{"formula": "trigonal ordered AlAs0.5Sb0.5", "sg": "P3m1", "xc": "TASK", "hole effective mass (harmonic mean over directions) [m₀]": 0.294}